Within transition-state theory on r²SCAN+rVV10 (no better than guessing on published processes), the initial uptake of Mo(CO)6 with no inhibitor on O(0.5 ML, 3-fold hollow, 2×1)/W(110) versus a-SiO2 with 4.1 OH/nm² (precursor pressure of 10 Pa) (remark: this method missed its lab check on sticking probabilities; first steps on ideal surfaces, not a film's selectivity; one patch of a glass that a learned potential made; the limits are for a further step that takes 1 s or no time; the slab has a lower form; this approach missed its lab check on selectivity) is found to have a lower limit of log10 of the uptake rate on O-covered W over that on SiO2 (150 °C) of 6.9, a lower limit of log10 of the uptake rate on O-covered W over that on SiO2 (250 °C) of 2.9, a lower limit of log10 of the uptake rate on O-covered W over that on SiO2 (350 °C) of 0.1, a upper limit of log10 of the uptake rate on O-covered W over that on SiO2 (150 °C) of 9.9, a upper limit of log10 of the uptake rate on O-covered W over that on SiO2 (250 °C) of 8.8 and a upper limit of log10 of the uptake rate on O-covered W over that on SiO2 (350 °C) of 7.8.